Computed values

With r²SCAN+U+rVV10, we obtain for the (001) surface of CoO2 [C2/m] (ending in O over Co) a surface energy of 0.2 J/m². Calculations on the (11$\bar{2}$0) surface of CaMg$_{2}$(SO$_{4}$)$_{3}$ [P6$_{3}$/m] (terminated by 2 O, with 2 O, S and 2 S beneath) with r2SCAN yield a surface energy of 0.7 J/m². With r2SCAN, we obtain for the (100) surface of AgP$_{2}$ (silver diphosphide) [P2$_{1}$/c] (Ag-terminated, with P beneath) a surface energy of 0.4 J/m². Calculations on the (001) surface of YP$_{3}$O$_{9}$ (yttrium metaphosphate) [P2$_{1}$/m] (YO-terminated, with O and P beneath) with r2SCAN yield a surface energy of 0.8 J/m². Calculations on the (010) surface of Te2SO7 [Pmn21] (ending in half a plane of O over S, 2 O, half a plane of O and 2 Te) with r²SCAN+rVV10 yield a surface energy of 0.4 J/m². Calculations on the (010) surface of NaTi$_{5}$Se$_{8}$ [C2/m] (NaTi$_{5}$Se$_{8}$-terminated, with NaTi$_{5}$Se$_{8}$ beneath) with r2SCAN yield a surface energy of 0.6 J/m². With r2SCAN, we obtain for the (001) surface of CdSb-type zinc monoantimonide (Zn-terminated, with Sb beneath) a surface energy of 0.4 J/m². With r2SCAN, we obtain for the (201) surface of YGa$_{6}$ [P4/nbm] (Ga-terminated, with Ga and YGa$_{2}$ beneath) a surface energy of 0.8 J/m². With r2SCAN, we obtain for the (111) surface of Ca2Pt6B [Fm-3m] (ending in CaPt3 over B) a surface energy of 1.5 J/m². Calculations on the (110) surface of AgGaS$_{2}$ (silver gallium sulfide) [Pna2$_{1}$] (AgS-terminated, with Ag beneath) with r2SCAN yield a surface energy of 0.6 J/m². With r2SCAN, we obtain for the (010) surface of double perovskite Sr$_{2}$InIrO$_{6}$ (O-terminated, with O beneath) a surface energy of 1.4 J/m². Calculations on the (001) surface of BaMg2P2 [I4/mmm] (ending in half a plane of Ba over P) with r2SCAN yield a surface energy of 0.6 J/m².